First-principles data

Na2AgTlF6 in R3, at 2.5 GPa
functional: DFT-HSE06
ΔV/V0: -5.540 %

Sc4CoRu3C8 in I-42m, at 6 GPa
functional: DFT-r2SCAN
ΔV/V0: -2.689 %

Al₃Ru₂ in I4/mmm, at 2.5 GPa
functional: DFT-r2SCAN
ΔV/V0: -1.237 %

Pt₂S₃ in R3̄m, at 4.5 GPa
functional: r²SCAN+D3(BJ)
ΔV/V0: -6.975 %